formula  symmetry  theory  result
Ag3AsF6Br2  C2/m  r2SCAN meta-GGA  mean Bader charge on silver atoms 0.61 e; mean Bader charge on arsenic atoms 3.25 e; mean Bader charge on bromine atoms -0.42 e; mean Bader charge on fluorine atoms -0.71 e
Sc2RhAl3  R-3m  r2SCAN meta-GGA  mean Bader charge on scandium atoms 1.47 e; mean Bader charge on rhodium atoms -3.24 e; mean Bader charge on aluminum atoms 0.10 e
Zn(OH)F  Pnma  r2SCAN meta-GGA  mean Bader charge on zinc atoms 1.45 e; mean Bader charge on oxygen atoms -1.28 e; mean Bader charge on hydrogen atoms 0.61 e; mean Bader charge on fluorine atoms -0.79 e
SmF3  Pnma  r2SCAN meta-GGA  mean Bader charge on samarium atoms 2.42 e; mean Bader charge on fluorine atoms -0.81 e
GaCuCa4  I422  r2SCAN meta-GGA  mean Bader charge on calcium atoms 1.17 e; mean Bader charge on copper atoms -2.22 e; mean Bader charge on gallium atoms -2.47 e
C14H12O10Pb2S2  P21/c  r2SCAN+rVV10  mean Bader charge on lead atoms 1.57 e; mean Bader charge on hydrogen atoms 0.08 e; mean Bader charge on carbon atoms 0.19 e; mean Bader charge on oxygen atoms -1.35 e; mean Bader charge on sulfur atoms 3.39 e
Co6MoTa  P-6m2  r2SCAN meta-GGA  mean Bader charge on tantalum atoms 1.24 e; mean Bader charge on molybdenum atoms 0.65 e; mean Bader charge on cobalt atoms -0.32 e
AgK2CsI4  Cmcm  r2SCAN+rVV10  mean Bader charge on cesium atoms 0.83 e; mean Bader charge on potassium atoms 0.82 e; mean Bader charge on silver atoms 0.31 e; mean Bader charge on iodine atoms -0.70 e
VRaSi2O7  I4/mmm  r2SCAN+U  mean Bader charge on radium atoms 1.73 e; mean Bader charge on vanadium atoms 2.12 e; mean Bader charge on silicon atoms 3.34 e; mean Bader charge on oxygen atoms -1.51 e
Al6Ga2Mg  C2/m  r2SCAN meta-GGA  mean Bader charge on magnesium atoms 1.55 e; mean Bader charge on gallium atoms -0.91 e; mean Bader charge on aluminum atoms 0.04 e
UFr4Se5  I4  r2SCAN+rVV10  mean Bader charge on francium atoms 0.79 e; mean Bader charge on uranium atoms 1.98 e; mean Bader charge on selenium atoms -1.03 e
CuNiZr2  Pm  r2SCAN meta-GGA  mean Bader charge on zirconium atoms 1.40 e; mean Bader charge on nickel atoms -1.46 e; mean Bader charge on copper atoms -1.34 e